First-principles data

O-site vacancy in an amorphous InGaZnO4 model cooled at 270 K/ps (electron chemical potential at the CBM, ½O2 as the reservoir) was studied in HISS (remark: a learned potential made the glass; not checked against measurements), where its σEf at the most stable site, over samples, q = +2 equals 0.32 eV and its σEf at the most stable site, over samples, q = 0 equals 0.25 eV.